Q: What does DFT (r2SCAN) give for Cu3VSe4 [P-43m]?
A: The hydrostatic pressure coefficient of the energy gap is 8.0 meV/GPa, the calculated volumetric deformation potential of the energy gap is -0.32 eV, the calculated direct-gap volume deformation potential a_V is -0.82 eV and the bulk modulus under hydrostatic loading is 39.6 GPa.

Task: estimate the DFT (r2SCAN) result for NaAlH3BP2O10 [C2/c].
Answer: E_above_hull 0.0 meV per atom, energy of cohesion 5.23 eV/atom and D_calc 2.85 g/cc

Task: estimate the DFT (r2SCAN) result for La2Pd5P2 [P4/mmm].
Answer: interband imaginary permittivity ε″ at 0.5 eV 59, interband imaginary permittivity ε″ at 0.75 eV 47, interband imaginary permittivity ε″ at 1 eV 27, interband imaginary permittivity ε″ at 1.25 eV 24, interband imaginary permittivity ε″ at 1.5 eV 20 and interband imaginary permittivity ε″ at 2 eV 23

Q: What does DFT (r2SCAN) give for perovskite Ti3AlC?
A: The electronic DOS at the Fermi energy is 0.53 per eV per atom.

Task: estimate the DFT (r2SCAN) result for NiPt [Cm].
Answer: Fermi-level DOS including spin-orbit effects 0.80 per eV per atom and E_coh (SOC) 4.94 eV/atom

Q: What does DFT (r2SCAN) give for Ca2Au4Al3Sn [P-4m2]?
A: The Fermi-level DOS including spin-orbit effects is 0.37 per eV per atom.

Q: What does r2SCAN+U give for NiCr2V3(PO4)6 [P1]?
A: The density of states effective mass for electrons is 15 mₑ, the electron effective density of states (Nc) at 300 K is 1.5e+21 cm⁻³, the energy offset of the next same-spin conduction band is 0.00 eV, the energy offset to the CBM of the other spin channel is 0.30 eV, the m*_DOS,h is 19 mₑ and the effective density of states for holes at T = 300 K is 2.1e+21 cm⁻³.

Q: What does DFT (r2SCAN) give for SrAuIn6 [P4/mmm]?
A: The interband imaginary permittivity ε″ at 3 eV is 14 and the interband imaginary permittivity ε″ at 5 eV is 2.5.

Task: estimate the hybrid DFT (HSE06) result for RbCuRuCl6 [C2].
Answer: calculated direct band gap 1.80 eV

Task: estimate the DFT (r2SCAN) result for BaAg6Sn2 intermetallic [P4/mmm].
Answer: C11 111 GPa, C12 22.0 GPa, C13 53.8 GPa, C33 102 GPa, C44 31.4 GPa and C66 10.1 GPa

Task: estimate the r2SCAN+rVV10 result for Cu5(NH3)4(CN)6 [P21/c].
Answer: shear modulus μ 7.6 GPa, Young's modulus 21.1 GPa, lateral contraction ratio ν 0.39, D_calc 2.62 g/cc, bulk modulus under hydrostatic loading 22.1 GPa and universal elastic anisotropy (A_U) 9.2

Q: What does DFT (r2SCAN) give for the yttrium nickel sulfide Y5NiS4 [C2/m]?
A: The interband imaginary permittivity ε″ at 3 eV is 5.4 and the interband imaginary permittivity ε″ at 5 eV is 5.5.

Task: estimate the DFT (r2SCAN) result for the rubidium rhodium uranium oxide Rb2RhU3O12 [R-3m].
Answer: m_n* parallel to the (001) plane 28 mₑ and m_e* along c 18 mₑ

Task: estimate the DFT (r2SCAN) result for Mg2AgAu4Al [R-3m].
Answer: real part of the dielectric function at 633 nm -23 and imaginary part of the relative permittivity at 633 nm 24

Q: What does DFT (r2SCAN) give for La2NiSnN [P21/m] (remark: metallic, and in good metals electrons carry most of the heat)?
A: The B/G is 2.43, the P-wave velocity V_P is 4.17 km/s, the transverse speed of sound is 2.15 km/s, the mean acoustic wave velocity is 2.41 km/s, the Debye temp. is 253 K and the theoretical minimum κ_L is 0.58 W m⁻¹ K⁻¹.

Task: estimate the DFT (r2SCAN) result for YSc6Zr intermetallic [P-6m2].
Answer: C11 104 GPa, C12 43.8 GPa, C13 32.3 GPa, C33 96.6 GPa and C44 34.9 GPa

Q: What does DFT (r2SCAN) give for Cu3PS4 [P-43m]?
A: The absorption cross section per unit volume of a small sphere in water from 400 to 700 nm is 6.2 μm²/μm³ and the absorption cross section per unit volume of a small sphere in water from 700 to 1350 nm is 2.3 μm²/μm³.

Q: What does DFT (r2SCAN) give for RaSrCu3AmO7 [Pmm2]?
A: The magnitude of the Am spin magnetic moment with spin-orbit coupling is 4.92 Bohr magnetons and the net spin moment μ_S from a spin-orbit calculation is 0.00 μB per formula unit.

Task: estimate the r2SCAN+U result for V2O3F3 [P1].
Answer: calculated direct band gap 1.49 eV

Task: estimate the DFT (r2SCAN) result for BaZr(AsO4)2 [P-3].
Answer: average net Bader charge per Ba atom 1.70 e, average net Bader charge per Zr atom 2.78 e, average net Bader charge per As atom 2.86 e and average net Bader charge per O atom -1.28 e

Task: estimate the r2SCAN+U result for natrochalcite-type NaCo2Mo2O10H3.
Answer: V/N 11.2 Å^3/atom

Q: What does r2SCAN+U give for Li4Co3Fe(PO4)4 [Pm]?
A: The E_above_hull is 1 meV per atom and the D_calc is 3.72 g/cc.

Task: estimate the r2SCAN+U result for the silver cobalt fluoride Ag5CoF8 [I-4].
Answer: Ag 4d orbital occupancy per atom 9.8, centre of gravity of the occupied Ag 4d states with respect to the top of the valence band -1.50 eV, Co 3d orbital occupancy per atom 7.1, centre of gravity of the occupied Co 3d states with respect to the top of the valence band -2.62 eV, F 2p orbital occupancy per atom 5.7 and centre of gravity of the occupied F 2p states with respect to the top of the valence band -3.84 eV

Task: estimate the DFT (r2SCAN) result for recoil-free γ-ray resonance absorption by tin-119 in Mg8SnBi2 intermetallic [C2/m].
Answer: δ(Sn) relative to CaSnO3 or SnO2 2.14 mm/s, QS(Sn) -0.67 mm/s, Sn-site V_zz 7.98 ×10²¹ V/m² and electric field gradient asymmetry η at the tin nucleus 0.18